Computed values

crystal; space group; system; theory; remark; result
pristine Ir(111); -; "surface Ir atom (bonded to 9 Ir, and to Hf of the adsorbate; level with the adsorbate-free surface's top heavy atom) beside intact adsorbed HfCl4, adsorbed at a surface density of 0.98 × 10¹⁴ per cm²"; r2SCAN ΔSCF on r2SCAN+rVV10 geometries; its lab check passed, but had no case like this; "Ir 4f7/2 XPS peak position on a Fermi-referenced binding-energy scale calibrated with one measured line 60.41 eV; iridium 4f7/2 core-electron binding energy shift (ΔCEBE) from the same level in the substrate -0.40 eV; initial-state term of ΔEB(Ir 4f7/2) relative to the substrate line -0.58 eV; final-state (screening) contribution to the Ir 4f7/2 binding energy shift from the substrate line 0.18 eV"
Ru12Sc2P7; P-6, no. 174; after r2SCAN structural relaxation; PBEsol + Boltzmann transport with a constant relaxation time; "the same calculation in r2SCAN missed its lab check on Hall coefficients for a constant mean free path; so anisotropic that a polycrystal's value can lie far from the mean"; "ordinary RH at 295 K (H ∥ a, low-field limit, negative if electron-like) 0.236 ×10⁻¹⁰ m³/C; normal Hall coefficient at 295 K in a weak magnetic field parallel to c (negative for n-type conduction) 1.01 ×10⁻¹⁰ m³/C; 295 K ordinary Hall coeff. (low field, avg. over directions, − for electrons, + for holes) 0.494 ×10⁻¹⁰ m³/C"
surface-hydroxylated (0001) α-Al2O3 (areal density of bridging OH = 15.3 nm⁻²); -; "C atom (in C6H16HfN2; bonded to 2 H, N and C; C-N 1.45 Å, C-C 1.52 Å) of the adsorbed product of the step O-H* + O-Hf(NEtMe)3* → (O)2Hf(NEtMe)2* + HNEtMe (earlier: Hf(NEtMe)4 binds at O-H and loses NEtMe as HNEtMe), adsorbed at a surface density of 0.73 × 10¹⁴ per cm²"; r2SCAN ΔSCF on r2SCAN+rVV10 geometries; "not checked against measurements; the product may have lower forms"; "EB(C 1s) − EB(C 1s of C bonded to 2 H, N and C in gas-phase Hf(NEtMe)4) -1.16 eV; initial-state part of the C 1s shift (relative to C bonded to 2 H, N and C in gaseous Hf(NEtMe)4) -0.50 eV; final-state (screening) part of the C 1s shift (relative to C bonded to 2 H, N and C in gaseous Hf(NEtMe)4) -0.66 eV"
2D MoS2 (one monolayer thick) after swapping 11.5 S atoms per square nanometre for O; -; reaction S(surface) + 1/2 O2(g) → O(surface) + 1/2 S2(g), in-plane supercell area: 1.40 nm2; HSE06//r2SCAN+rVV10; not checked against measurements; mean reaction energy between zero coverage and this coverage 0.01 eV
H2S adsorption on Si0.5Ge0.5(100), each dimer OH-terminated at Si and H-terminated at Ge, in an alternating (zigzag) arrangement along the row; -; undissociated, 0.82 molecules/nm²; r2SCAN+rVV10; one random arrangement of the alloy; "closest H···O hydrogen-bonding contact, adsorbate S-H as donor 2.06 Å; largest change in S-H bond length on adsorption 0.010 Å"
gaseous MoCp2Me2; -; name: bis(cyclopentadienyl)dimethylmolybdenum; ωB97X-D3(BJ); -; "charge on the Mo atom from Hirshfeld population analysis (HPA) 0.48 e; Hirshfeld group charge q(Cp) per ligand -0.03 e; Hirshfeld partial charge on each Me ligand -0.21 e"
HfNiGe; Pnma; r2SCAN structure, axes b < a < c; LAK; -; "ballistic conductance per unit area across the (001) plane 0.0542 ×10¹⁵ S/m²; ballistic conductance per unit area across the (100) plane 0.0401 ×10¹⁵ S/m²; ballistic conductance per unit area across the (010) plane 0.0733 ×10¹⁵ S/m²; ballistic conductance per unit area across the (110) plane 0.0678 ×10¹⁵ S/m²; ballistic conductance per unit area across the (101) plane 0.0512 ×10¹⁵ S/m²; ballistic conductance per unit area across the (011) plane 0.0707 ×10¹⁵ S/m²"
F impurity at the hcp Ru (11-21)[1-100] symmetric tilt GB; -; substitutional (Ru replaced), solute loading 1.19 atoms per nm²; LAK + Landauer transport; "the same calculation in r2SCAN missed its lab check on pure metals' clean boundaries; may not be converged"; "ΔRA relative to the clean boundary 0.124 fΩ m²; ASR (area-specific resistance) 0.522 fΩ m²; average probability of electron reflection 45.0 %; Landauer conductance divided by cross-sectional area 0.8625 ×10¹⁵ S/m²"
amorphous oxide with a metal composition of In:Ga:Zn = 1:1:4; -; "O atom (bonded to 4 Zn; 3.54 Å from the defect) at an O vacancy (charge 0; the missing O was bonded to 2 Ga and 1 Zn; nearest metals Ga at 1.4 Å, Ga at 1.6 Å, Zn at 1.7 Å, Ga at 3.1 Å and Ga at 3.5 Å)"; r²SCAN; "not checked against measurements; a learned potential made the glass; with the core hole its sign may differ"; "initial-state O 1s core-level binding energy shift relative to the O average in the defect-free film 0.08 eV; initial-state ΔBE(O 1s) vs. the same atom without the defect -0.05 eV"
rutile TiO2 with 2 Ti replaced by Y and 1 oxygen vacancy in a supercell of 8 formula units; -; (110) layer lattice-matched by strain to RuO2, lowest in energy of the arrangements tried, Cm space group; DD-PBE0 on r2SCAN+rVV10 geometries; "not checked against measurements; the rutile cell is partly reconstructed; for one orientation of the dopants"; calculated electronic band gap 4.48 eV
NH2 adsorbed on the Rh(111) surface precovered with 4.0 × 10^14 Cl atoms/cm²; -; periodic surface cell of 1.01 square nanometres; rev-vdW-DF2; -; "net atoms-in-molecules (AIM) charge of the adsorbate -0.21 e; adsorption-induced work function change -0.27 eV; highest-frequency harmonic mode of the adsorbate 3419 cm^-1"
protonolysis reaction MoO2F2(g) + CH3OH(g) → MoO2(CH3O)F(g) + HF(g); -; -; PBE0-D3(BJ)//ωB97X-D3(BJ); the same calculation in ωB97M-V missed its lab check on transition metals' reaction enthalpies; molar reaction enthalpy ΔrH at T = 298 K 2.1 kJ/mol
pair of neutral B and Nb atoms in vacuum; -; lowest electronic state found, positive when Nb carries the partial positive charge; scalar-relativistic r2SCAN; -; "μ at 0.125 Å separation 0.88 D; μ at 0.15 Å separation 0.80 D; μ at 0.2 Å separation 0.79 D; μ at 0.25 Å separation 0.88 D; μ at 0.3 Å separation 1.12 D; μ at 0.35 Å separation 1.03 D"
the reactant complex of the gas-phase reaction Hf(CH3CH2NCH3)4 + SiH3OH → Hf(CH3CH2NCH3)3(OSiH3) + CH3CH2NHCH3; -; "singlet; second reactant: a molecular model of a lone silanol, in its smallest model; surface modeled: silica"; PBE0-D3(BJ)//ωB97X-D3(BJ); not checked against measurements; enthalpy relative to the separated reactants at 298 K -61.8 kJ/mol
diamond cubic Si; Fd-3m; interstitial N next to interstitial O, charge +1, Cs symmetry, local vibrational mode: the 2nd highest of 6; RPBE at r2SCAN's lattice; -; harmonic wavenumber for a supercell of 64 lattice sites with single-k-point sampling 792 cm^-1
the gas-phase reaction BMe2(NMe2) → BMe(NMe2) + Me; -; -; a collision-limit estimate on CCSD(T)//PBE0-D3(BJ); not checked against measurements; "upper limit of log10 k∞ (k∞ in s⁻¹) at 200 °C -27.8; upper limit of log10 k∞ (k∞ in s⁻¹) at 300 °C -19.7; upper limit of log10 k∞ (k∞ in s⁻¹) at 400 °C -14.0"
hexagonal La2O3; -; Cr_{La}, most stable geometry for each charge state; HSE; not checked against measurements; "trap level Et − Ev (−/0) 3.01 eV; linear pressure coefficient of ε(0/-1) − E_VBM 7 meV/GPa; linear pressure coefficient of E_CBM − ε(0/-1) -2 meV/GPa"
gaseous OsOF4; -; name: tetrafluorooxoosmium; ωB97M-V//ωB97X-D3(BJ); -; "ΔE_relax (cation, neutral geometry → cation geometry) -0.34 eV; anion relaxation energy (E_relaxed − E_neutral geometry) -0.95 eV"
C at an interstitial site near the interface between (1-100)-oriented 4H-SiC and its SiO2 overlayer; -; 1.1 Å into the amorphous SiO2 from interface 1, bonded to 1 C + 1 O at charge +2, bonded to 1 O + 2 Si at charge -2; HSE; "one site in one model; includes a wider rearrangement of the stack; this method missed its lab check"; "Fermi level above the 4H-SiC VBM at which charge states 0 and -1 have equal formation energy 2.55 eV; ε(0/-1) relative to the conduction band minimum of 4H-SiC, measured downward 0.59 eV; (0/-1) charge transition level above the VBM of amorphous SiO2 4.72 eV; trap depth below the conduction band of amorphous SiO2, 0/-1 transition 2.75 eV"
a free-standing (011) film of 8 cation layers cut from polar orthorhombic (Pca21) HfO2; -; polar axis c, with 2 × (O replaced by 2 F) on each face per 37 Å² cell; r2SCAN+rVV10; not checked against measurements; "effective coordination number in cation layer 7, counted from the positively polarized surface 6.6; effective coordination number in cation layer 8, counted from the positively polarized surface 5.7"
reaction of VO(OH)2–OVO(OH)2 (model compound for V2O5) with HF and the H3O⁺ ion that cleaves the V–O linkage in water; -; route starting with metal binding of the new group, in 1 M pre-associated etchant with 3 extra explicit solvent waters; ωB97M-V/C-PCM//B3LYP-D4; "this method missed its lab check; includes the metal's uptake of water; the metal may hold too few waters; forms with a further bridge, which can be much lower, were left out"; "Gibbs energy change ΔG for forming the prereaction complex from the separated reactants at 25 °C 50.0 kJ/mol; ΔG at 25 °C from the separated reactants to the first transition state (V–F bond formation with hydrogen transfer) 47.9 kJ/mol; relative free energy ΔG of IM1 at 25 °C (bond still intact, new ligand other than water at the metal centre, separated reactants taken as zero) 20.7 kJ/mol; Gibbs energy ΔG of transition state 2 (transfer of hydrogen) relative to the infinitely separated reactants at 25 °C 43.8 kJ/mol; second-intermediate free energy referenced to the free reactants (bond not yet broken, entering group other than water bonded to the metal, 25 °C) 40.7 kJ/mol; Gibbs energy ΔG of the V–O bond-breaking transition state TS3 at 25 °C referenced to infinitely separated reactants 56.9 kJ/mol"
Ni single atom on freestanding graphene with a V6 hole (one C6 ring removed) edged by 6 substitutional N atoms; -; -; r2SCAN+rVV10; "not checked against measurements; the atom falls into the opening, which then holds it; leaving the opening costs more"; penetration barrier through the sheet from the landing site 0.00 eV
reaction MoCp(CO)2(NO)(g) + 2 O2(g) → Mo(s) + 7 CO(g) + 5/2 H2(g) + 1/2 N2(g); -; -; RPBE//rev-vdW-DF2; this method missed its lab check, putting depositions too far uphill; "ZPE-uncorrected reaction energy (electronic energies only) -2.10 eV; thermodynamic driving force as ΔG of reaction at 200 °C, each gas at 1 bar -7.79 eV; thermodynamic driving force as ΔG of reaction at 300 °C, each gas at 1 bar -8.80 eV; thermodynamic driving force as ΔG of reaction at 400 °C, each gas at 1 bar -9.81 eV"
reaction [Cu(H2O)6]²⁺ + NH3 ⇌ [Cu(NH3)(H2O)4]²⁺ + 2 H2O in aqueous solution; -; -; PBE0-D3(BJ)/SMD//B3LYP-D4 with no outer waters; "the same calculation in ωB97M-V/SMD missed its lab check; the method's mean absolute error on like measurements is 8.8 log units"; common logarithm of the equilibrium binding constant at 25 °C 8.6